DFT results

When MgCd2ZnSe4 in Amm2 is calculated with PBEsol, the mean electron mass is 0.09 m_e.

We ran PBE on θ-alumina in C2/m (under biaxial strain of -1% in the (001) plane) and found that its mean electron mass is 0.38 m_e.

When Al12P6As3BiSb2 in P1 is calculated with r2SCAN (remark: doubtful), the mean electron mass is 0.32 m_e.

We ran PBE on gadolinium vanadate (GdVO4) in I41/amd (under biaxial strain of +1% in the (110) plane) and found that its mean electron mass is 1.10 m_e.

We ran PBE on ordered SrHf0.5Ti0.5O3 in Amm2 (uniaxially strained by -1% along [010]) (remark: doubtful: the k-points may have missed a band edge, or a crossing of bands) and found that its mean electron mass is 2.20 m_e.

When ordered Sn0.2Si0.8C in Cm (uniaxially strained by +0.5% along [010]) is calculated with GFN1-xTB (tight binding) (remark: doubtful), the mean electron mass is 0.42 m_e.

When NaAgCl2 in R-3m is calculated with PBE+D3(BJ), the mean electron mass is 0.35 m_e.

We ran PBE on Sc7InN8 in C2/m (+2.25% uniaxial strain along [010], other dimensions held) and found that its mean electron mass is 0.30 m_e.

We ran GLLB-SC on a free-standing 2D crystal of BiSb3Te6 and found that its mean electron mass is 0.11 m_e.

When ordered Ge0.25Si0.75O2 in Pmmm (-1.5% [001] uniaxial strain, lateral dimensions fixed) is calculated with SCAN, the mean electron mass is 0.44 m_e.

When Mg3CdZn2O6 in P3m1 is calculated with r2SCAN, the mean electron mass is 0.35 m_e.

When HfSSe in C2/m (+2.25% shear, axes [010] and [001]) is calculated with optB88-vdW (remark: doubtful), the mean electron mass is 0.45 m_e.